Computed values

PBE+U run on MgFeCr4O8 (Imm2) finished: lattice parameter along the a axis = 6.050 Å, b-axis lattice constant = 6.059 Å, c lattice constant = 8.389 Å
PBEsol run on LaH2F (P6/mmm), +1% uniaxial strain along [11-20] finished: lattice parameter along the a axis = 4.140 Å, c lattice constant = 4.609 Å, density = 3.858 g/cm³, average distance from each atom to its closest neighbor = 2.336 Å, min. La–1NN distance = 2.305 Å, maximum distance from La to its first-shell neighbors = 2.402 Å